DFT results

- non-crystalline InGaZnO₄, O atom (bonded to 1 Ga and 3 Zn; 3.66 Å from the defect) at interstitial H (charge -1; as a hydroxyl; nearest metals Zn at 2.6 Å, Zn at 2.7 Å, In at 2.7 Å, In at 2.9 Å and Zn at 3.4 Å): HSE06 on r2SCAN geometries (remark: such values missed their lab check; a learned potential made the glass; it may ionize in a larger cell; metals trap two of the electrons, and in HSE06 such forms are almost never as stable as charge +1) ¹⁷O QCC (C_Q) 2.00 MHz
- tetragonal rutile SnO₂, (V_O–Hᵢ) defect complex, charge +1, C2v symmetry, local vibrational mode: the 2nd highest of 3: HSE06 at r2SCAN's lattice (remark: the H fills the vacancy) harmonic wavenumber 870 cm⁻¹
- polar orthorhombic (Pca21) ZrO2 with La on 6.25% of the cation sites and F on 3.12% of the anion sites, stress-free, one quasi-random Zr30La2O62F2 cell: r2SCAN (remark: not checked against measurements) VRH bulk modulus 192 GPa, shear modulus (Voigt–Reuss–Hill average) 95 GPa
- amorphous In-Ga-O with In:Ga = 3:1, In atom (bonded to 6 O; 3.41 Å from the defect) at an O vacancy holding one H (charge -1; as H on metal; the missing O was bonded to 2 In and 1 Ga; nearest metals In at 2.0 Å, In at 2.0 Å, In at 3.4 Å, In at 3.4 Å and In at 3.5 Å): r2SCAN (remark: such values missed their lab check, which had only other elements; a learned potential made the glass; metals trap two of the electrons, and in HSE06 such forms are almost never as stable as charge +1) QCC C_Q for In-115 319 MHz, EFG asymmetry parameter η 0.35
- N vacancy close to the Si(001)/Si₄O₅N₂ interface, z = 3.7 Å into a-Si₄O₅N₂ (z = 0 at interface 2), bonding neighbors: 3 Si: HSE06 (remark: one site in one model; one charge is only metastable; the defect moves or rebonds away from this site; this method missed its lab check) (+1/-1) charge transition level above the VBM of amorphous Si₄O₅N₂ 3.68 eV, (+1/-1) charge transition level below the CBM of amorphous Si₄O₅N₂ 2.32 eV
- adsorbed cyclo[CH(SiCl₃)CHCHCHCH] on the Si-terminated NiSi₂(111) surface: RPBE//rev-vdW-DF2 (remark: the same calculation in rev-vdW-DF2 missed its lab check) ΔE_ads (negative for stable adsorption) -0.18 eV, formation energy w.r.t. HCl(g) + SiH₄(g) + CH₄(g) + H₂(g) 4.33 eV
- bare Ge(100) p(2×2) surface with tilted dimers, surface Ge atom (bonded to 3 Ge, and to C of the adsorbate; 0.6 Å below the adsorbate-free surface's top heavy atom) beside reacted Mo(CO)6 (split into C5MoO5 (on Ge) and CO (on Ge)), adsorbate coverage of 0.78 per nm²: r2SCAN on r2SCAN+rVV10 geometries (remark: other products may be lower) atoms-in-molecules (AIM) charge on Ge in the ground state 0.23 e, QTAIM charge of Ge in the presence of the core hole, including the hole's charge 0.13 e
- the gas-phase dissociative electron attachment e⁻ + HfCp(NH2)3 → Hf(NH2)3⁻ + Cp: ωB97M-V//ωB97X-D3(BJ) (remark: not checked against measurements) 0 K thermochemical threshold energy 4.20 eV
- zinc blende GaAs, Ir_Ga: DD-RSH-CAM (remark: spin-orbit coupling matters here, and is left out; less sure for a partly filled d or f shell; a charge may not be stable) (+1/+2) double donor level above the valence band 0.08 eV, (+1/+2) double donor level below the conduction band 1.49 eV, (−2/−1) double acceptor level above the valence band 1.44 eV, (−2/−1) double acceptor level below the conduction band 0.13 eV
- intermediate minimum on the potential energy surface for the gas-phase ligand exchange NbBr₅ + AlCl₃ → NbBr₄Cl + AlBrCl₂, singlet, with both the reactant and the product bonds: PW6B95-D3(BJ)//ωB97X-D3(BJ) (remark: not checked against measurements) H_rel (298 K, separated reactants as zero) -101.5 kJ mol⁻¹
- Ni3Bi2S2 (C2/m), r2SCAN structure, axes c < b < a: LAK ρ_0λ from the directionally averaged conductivity in the constant-mean-free-path approximation 21.7 ×10⁻¹⁶ Ω m²
- B3 AlSb, Ni_Al, each chemical potential set to the energy per atom of the pure element: HSE06 (remark: a hybrid suits this metal reservoir poorly; not checked against measurements) defect formation enthalpy with the Fermi energy at midgap 1.04 eV, equilibrium charge state for a mid-gap Fermi level -1 e, E_f(q = 0, E_F = E_VBM) 1.54 eV, E_f(q = -1, E_F = E_VBM) 1.92 eV, E_f(q = -2, E_F = E_VBM) 3.12 eV
- amorphous Ga-Zn-O with Ga:Zn = 2:1, O atom (neighbours Ga at 1.82 Å (which has 3 O), Ga at 1.90 Å (4 O), Ga at 1.96 Å (5 O); 2.89 Å from the defect) at an O vacancy (charge +1; the missing O was bonded to 2 Ga and 1 Zn; nearest metals Ga at 1.9 Å, Zn at 2.0 Å, Ga at 2.2 Å, Ga at 3.2 Å and Ga at 3.5 Å): r2SCAN (remark: not checked against measurements; a learned potential made the glass; this form is never the stable one in HSE06) ¹⁷O isotropic hfcc -68.0 MHz, oxygen-17 principal hyperfine parameter A of smallest magnitude -53.0 MHz, intermediate-magnitude principal value of the ¹⁷O hyperfine tensor -54.0 MHz, oxygen-17 principal hyperfine parameter A of largest magnitude -98.0 MHz
- the gas-phase dissociative electron attachment e⁻ + SbH2(NCO) → SbH(NCO) + H⁻: CCSD(T)//ωB97X-D3(BJ) (remark: not checked against measurements) 0 K thermochemical threshold energy 1.99 eV
- the reaction cyclo[C(C(CH)(CH2))CCHC(CH2)CHCH]* → cyclo[C(C(C)(CH2))CCHC(CH2)CHCH]* + H* on Ru(10-15): rev-vdW-DF2 (remark: not checked against measurements) energy of reaction with all species adsorbed separately -0.20 eV
- the gas-phase reaction AlCl2(O2CH) → AlHCl2 + CO2: ωB97M-V//PBE0-D3(BJ) (remark: not checked against measurements) reaction enthalpy at 298 K 175.6 kJ mol⁻¹, Δ_rG (298 K, 1 bar) 129 kJ mol⁻¹, Δ_rG (500 K, 1 bar) 98 kJ mol⁻¹, Δ_rG (700 K, 1 bar) 66 kJ mol⁻¹
- NH₂ on chlorinated monoclinic HfO₂(-111) with 2.3 terminal and 6.9 bridging Cl per nm², undissociated, 0.76 molecules/nm²: r2SCAN+rVV10 shortest adsorbate–surface N–Hf distance 2.29 Å, smallest H-acceptor separation among adsorbate-donated N-H···Cl hydrogen bonds 2.57 Å, largest change in N-H bond length on adsorption -0.008 Å
- interstitial H in amorphous In-Ga-Zn oxide (In:Ga:Zn = 1:1:4), 156-atom sample no. 4, Fermi level at the conduction band minimum, against ½H2: HSE06 (relaxed in HSE06) (remark: a learned potential made the glass; the activation energy is too high, to judge by measurements) ΔE_f(min) + ΔE_m(long-range) for charge state +1 0.34 eV
- Ru(acac)3 adsorbed on hydroxylated monoclinic ZrO2(-111), with 4.5 bridging OH per nm², undissociated, 0.56 molecules/nm²: RPBE-D3//r2SCAN+rVV10 (remark: not checked against measurements; partly dissociated, with a bond stretched by over 18%; a bond of the surface opens) binding energy to the surface (negative if bound) -1.79 eV
- aqueous cleavage of the Si-O bond of SiH3-OSiH3 (a cluster model of hydrogen silsesquioxane) by water (helped by H3PO4), reactants plus 3 explicit H2O, etchant conc. 1 M, direct non-adduct route: ωB97M-V/C-PCM//B3LYP-D4 (remark: this method missed its lab check) G_rel of the reactant complex (RC) at 25 °C, with the infinitely separated reactants set to zero 35.8 kJ mol⁻¹, transition-state free energy relative to infinitely separated reactants at 25 °C (new Si–O bond forms as old Si–O bond breaks, with 3 H transfers) 85.0 kJ mol⁻¹, ΔG_PC relative to isolated reactants (T = 25 °C) 34.7 kJ mol⁻¹
- interstitial H near the interface of SiO2 on 4H-SiC(1-100), 0.1 Å into the 4H-SiC from interface 1, bonded to 1 O at charge +1, bonded to 1 O at charge -1: TASK (remark: one site in one model; its depth differs with its charge; the same calculation in HSE06 missed its lab check) (+1/0) charge transition level above the VBM of 4H-SiC 1.43 eV
- clean (110)-oriented RuAl surface, surface Ru atom (bonded to 6 Al and 4 Ru, and to Al of the adsorbate; level with the adsorbate-free surface's top heavy atom) beside reacted AlCl3 (split into AlCl2 (on Ru) and Cl (on Al and Ru)), adsorbate coverage of 1.00 per nm²: r2SCAN on r2SCAN+rVV10 geometries (remark: other products may be lower) atoms-in-molecules (AIM) charge on Ru in the ground state -2.38 e, QTAIM charge of Ru in the presence of the core hole, including the hole's charge -2.13 e
- one additional N atom incorporated in an amorphous Ti₄₂Si₈N₅₀ matrix, one simulation box, in the deepest energy well, surrounded by Ti at 2.00, 2.02, 2.05 and 2.12 Å: r2SCAN (remark: a most stable site has a host atom moved to another place, and a lower one may have been missed; a learned potential made the glass) Bader charge on N -1.55 e, estimated nitrogen partial volume v_N 1.7 Å³, change in the cell's magnetic moment on adding N -0.86 μB, Δr_max over all host atoms (found for N) 2.95 Å
- bare W(110), reaction MoCl5 → MoCl4* + Cl* at a full inhibitor layer of trichloro(propyl)silane (bound by Si(nPr)Cl3 → SiC3H7* + 3 Cl*; 1.3 per nm²), 1.48 nm² cell: optB88-vdW//r2SCAN+rVV10 (remark: not checked against measurements; from a constrained structure, not a true saddle; the inhibitors move aside, over an unknown barrier) apparent barrier (transition state vs. separated reactants) -5.00 eV, transition-state destabilization by the inhibitor (positive if raised), inhibited minus uninhibited surface at their respective best sites 0.99 eV
- pristine NiSi(010) in the Pnma setting with b as the smallest lattice parameter, surface Si atom (bonded to H, 4 Ni and Si; 0.1 Å above the adsorbate-free surface's top heavy atom) beside reacted HF (split into F (on Si) and H (on Si)), adsorbate coverage of 0.89 per nm²: RPBE ΔSCF on r2SCAN+rVV10 geometries (remark: its lab check passed, but had no case like this; the thin slab distorts; the surface is metastable, as it has a lower form; other products may be lower) binding energy E_b of the silicon 2p3/2 level with respect to the Fermi energy after calibration to one experimental line 99.20 eV, XPS chemical shift of Si 2p3/2 from the substrate component -0.48 eV
- amorphous In-Ga oxide (In:Ga = 1:1), O atom (neighbours Ga at 1.83 Å (which has 4 O), In at 2.14 Å (4 O), In at 2.17 Å (6 O); 2.18 Å from the defect) at an O vacancy (charge +2; the missing O was bonded to 1 In and 2 Ga; nearest metals Ga at 2.3 Å, Ga at 2.3 Å, Ga at 2.6 Å, Ga at 2.8 Å and In at 3.1 Å): HSE06 on r2SCAN geometries (remark: such values missed their lab check; a learned potential made the glass) ¹⁷O QCC (C_Q) 4.30 MHz, EFG asymmetry parameter η 0.52
- NiAl (#221), palladium diffusion by exchange with a vacancy, replacing nickel, with a nickel-site vacancy as its partner: RPBE on r2SCAN geometries (remark: the same calculation in r2SCAN missed its lab check; an upper bound) Q at fixed vacancy concentration 2.34 eV
- Cu(111) slab, initially bare, with N surface coverage of 9.1 atoms per square nanometre, A = 0.66 nm² per surface cell: r2SCAN+rVV10 (remark: a rebuilt layer, which a real surface needn't reach) N_broken (back bonds, per cell) 37
- breaking of the B–F bond of [B(OH)F₂-F]⁻(aq) by a water molecule with the aid of HF, microsolvated by 3 additional H2O, c(etchant) = 1 mol/L, dissociative path: ωB97M-V/SMD//B3LYP-D4 (remark: this method missed its lab check; rough, as its top isn't a saddle) ΔG‡ component at 25 °C from the electronic energy in vacuum -60.8 kJ mol⁻¹, implicit solvation contribution to the free energy barrier at 25 °C 94.3 kJ mol⁻¹, ZPE contribution to ΔG‡ at 25 °C 3.2 kJ mol⁻¹, thermal enthalpy contribution to ΔG‡ at 25 °C 2.3 kJ mol⁻¹, entropic barrier −TΔS‡ at 25 °C 45.0 kJ mol⁻¹
- bare GaP(001)(2×4) mixed-dimer surface, reaction AsH3(g) → AsH2* + H* (dissociative adsorption; AsH2 goes to the Ga atom and H to the P atom) at the two atoms of one dimer (bare Ga and bare P), lateral cell area of 2.36 nm²: RPBE//r2SCAN+rVV10 (remark: not checked against measurements) adsorption energy before reaction, E(adsorbed) − E(separated) -0.16 eV, overall reaction energy, from the separated reactants to the product -0.72 eV
- amorphous InGaZnO_x (In/Ga/Zn molar ratio 10/1/1), O atom (bonded to 2 In and 1 Ga at 1.88 to 2.40 Å), no defects, quench #4: HSE06 on r2SCAN geometries (remark: such values missed their lab check; a learned potential made the glass) ¹⁷O QCC (C_Q) 3.88 MHz
- wurtzite GaN with Gd on 8.33% of the cation sites, (0001) film at -1% biaxial strain, one quasi-random Ga44Gd4N48 cell, uniform polarization reversal through the layered hexagonal structure: r2SCAN+rVV10 (remark: this method missed its lab check; real films switch at far lower fields) E_c,int from the path's maximum slope, forward direction 45.1 MV/cm, intrinsic E_c from the steepest slope of the path (backward) 45.1 MV/cm